Sn3S4Se2 (P3m1)
functional: revPBE
calculated lowest direct band-gap energy E_dir: 1.196 eV

monoclinic Ga₅InP₃As₃ (Cm), biaxially strained by -0.75% in the (001) plane
functional: r2SCAN meta-GGA
calculated lowest direct band-gap energy E_dir: 1.121 eV

orthorhombic VCu₃Se₂S₂ (Cmm2), biaxially strained by +2.4% in the (010) plane
functional: HSE06 hybrid DFT
calculated lowest direct band-gap energy E_dir: 2.138 eV

CdZnTi2O6 (R3), -1% biaxial strain in the (0001) plane
functional: PW91
calculated lowest direct band-gap energy E_dir: 3.147 eV